DFT results

La2CdAs4 (No. 4) by DFT-r2SCAN → bulk modulus B_0 63 GPa
Ta6Mo5Pt (Immm) by DFT-r2SCAN → bulk modulus B_0 245 GPa
Ta3Ni2Si (Fd-3m) by DFT-r2SCAN → bulk modulus B_0 220 GPa
ScRhZrRuTe2 (R3m) by DFT-r2SCAN → bulk modulus B_0 135 GPa
half-Heusler TiRhSb by DFT-r2SCAN → bulk modulus B_0 155 GPa
Cs2SiAs2 (No. 132) by r²SCAN+rVV10 → bulk modulus B_0 18 GPa
KSc21Te32 (No. 10) by r²SCAN+rVV10 → bulk modulus B_0 39 GPa
ScBr2 (P63/mmc) by r²SCAN+D4 → bulk modulus B_0 24 GPa